Calculated properties

As measured, Fe (δ, Im-3m) has a mean surface energy of 2.22 J/m² (high temperature, printed temperature unit doubtful).
Q: What does DFT-PBEsol give for the (001) surface of Fe (space group Fm-3m) (18.7 Å film) (remark: doubtful)?
A: The surface energy is 3.84 J/m2.

Task: estimate the PBEsol+D3(BJ) result for the (010) surface of LiBC5 (space group Amm2) (15.3 Å film) (remark: doubtful: it includes the strain energy of another functional's geometry).
Answer: surface energy 3.84 J/m2

As measured, Mg (P63/mmc) has a mean surface energy of 0.79 J/m².
Q: What does LDA (VWN) give for the (10-10) surface of hcp Mg (space group P63/mmc) (16.5 Å film) (remark: doubtful: it includes the strain energy of another functional's geometry)?
A: The surface energy is 0.71 J/m2.

Q: What does DFT-PBE give for the (100) surface of NbV (space group Cmmm) (6.4 Å film)?
A: The surface energy is 2.45 J/m2.

Task: estimate the DFT-PBE result for the (11-20) surface of PbSnSeTe (space group R3m) (6.6 Å film) (remark: doubtful: it includes the strain energy of another functional's geometry).
Answer: surface energy 0.35 J/m2

Q: What does DFT (LDA) give for LiGe2N3 (1 1 0) (space group Cmc2_1) (14.3 Å thick) (remark: doubtful: it includes the strain energy of another functional's geometry)?
A: The surface energy is 1.69 J/m2.

Q: What does revPBE give for BiSb (11-20) (space group R3m) (11.2 Å thick) (remark: doubtful: it includes the strain energy of another functional's geometry)?
A: The surface energy is 0.30 J/m2.

Q: What does DFT (LDA) give for ordered TlCl0.5Br0.5 (11-20) (space group R-3m) (4.5 Å thick) (remark: doubtful: it includes the strain energy of another functional's geometry)?
A: The surface energy is 0.18 J/m2.

Task: estimate the MACE-MPA-0 (machine-learned potential) result for NbTi5 (0 1 0) (space group Cm) (7.1 Å thick).
Answer: surface energy 1.87 J/m2

As measured, GaAs (zinc-blende, F-43m) has a surface energy of 0.86 J/m² ((110) face).
Task: estimate the DFT-PBEsol result for wurtzite GaAs (11-20) (space group P6_3mc) (8.0 Å thick).
Answer: surface energy 0.60 J/m2

Q: What does MACE-MPA-0+D3(BJ) (machine-learned potential) give for NbN (1 1 0) (space group I4_1md) (13.4 Å thick)?
A: The surface energy is 3.33 J/m2.

Task: estimate the DFT (LDA) result for PdFeSi2 (0 0 1) (space group P2_1) (9.3 Å thick) (remark: doubtful: it includes the strain energy of another functional's geometry).
Answer: surface energy 2.21 J/m2

Task: estimate the DFT (LDA) result for AlInCu2Se4 (11-20) (space group P-3m1) (5.9 Å thick) (remark: doubtful: it includes the strain energy of another functional's geometry).
Answer: surface energy 0.40 J/m2

Task: estimate the Stillinger-Weber (force field) result for ordered ZnSe0.2Te0.8 (1 0 0) (space group Imm2) (8.5 Å thick).
Answer: surface energy 0.75 J/m2

Experimentally, Pd (fcc, Fm-3m) has a mean surface energy of 2.1 J/m².
Q: What does DFT-PBEsol give for hcp Pd (0001) (6.8 Å thick)?
A: The surface energy is 1.61 J/m2.

Q: What does PET-OMAD-S (machine-learned potential) give for the (001) surface of rock-salt RbCl (space group Fm-3m) (9.8 Å film)?
A: The surface energy is 0.11 J/m2.

Q: What does AM05 give for Bi2Ca (0 0 1) (space group Cmcm) (11.3 Å thick)?
A: The surface energy is 0.62 J/m2.

Q: What does PET-MAD-S 1.6 (machine-learned potential) give for MoHfN2 (11-20) (space group P-6m2) (7.4 Å thick)?
A: The surface energy is 2.54 J/m2.

Q: What does MACE-MPA-0 (machine-learned potential) give for Ni3Pd2Co (0 1 0) (space group Amm2) (3.7 Å thick)?
A: The surface energy is 1.76 J/m2.

Q: What does DFT (r2SCAN) give for the (11-20) surface of Pb5SSe2Te2 (space group R3m) (6.6 Å film)?
A: The surface energy is 0.44 J/m2.

Q: What does PW91 give for AlAg (10-11) (space group R-3m) (5.1 Å thick)?
A: The surface energy is 0.87 J/m2.

Task: estimate the SevenNet-l3i5 (machine-learned potential) result for PbAs2O6 (11-20) (space group P-31m) (7.5 Å thick).
Answer: surface energy 0.63 J/m2

Q: What does SevenNet-l3i5+D3(BJ) (machine-learned potential) give for ordered Hf0.5Zr0.5O2 (1 1 0) (space group I4_1/a) (7.1 Å thick)?
A: The surface energy is 1.32 J/m2.

Q: What does vdW-DF-C09 give for RuO2 (0 0 1) (space group P4_2/mnm) (7.7 Å thick) (remark: doubtful: it includes the strain energy of another functional's geometry)?
A: The surface energy is 2.34 J/m2.